First-principles data

- anti-Ruddlesden–Popper Ba<sub>4</sub>As<sub>2</sub>O, under biaxial strain of +2.4% in the (100) plane: PBEsol+D3 electron effective mass 0.21 mₑ
- MgSiN<sub>2</sub> (magnesium silicon nitride) (space group P3m1): DFT (LDA) electron effective mass 0.31 mₑ